DFT results

DD-r2SCAN gives a vacancy of Ga in InGaZnO4 (P2/m) (with its cations ordered, net spin 1 μB at charge 0 and 0 μB at charge -1) (remark: one charge is never the lowest (negative U); the same atoms are lower as another defect) an E(0/-1) - E_VBM of 2.45 eV and an E_CBM - E(0/-1) of 1.63 eV. hybrid DFT (HSE06) predicts that a Si vacancy in low quartz (SiO2) (spin magnetic moments of 0 and 1 μB in charge states 0 and -1, respectively, metastable in charge state -1) (remark: a lower electronic state was found; one charge is never the lowest (negative U); one vibration describes it poorly; from an extrapolated curve; such values missed their lab check) has a S_HR in charge state -1, from the geometry of charge state 0 of 200.